Simulation summary

Crystal; Symmetry; Method; Remark; net magnetization [Bohr magnetons per atom]
BaMoAgP3; P2; r2SCAN meta-GGA; the magnetic order is undecided; 0.05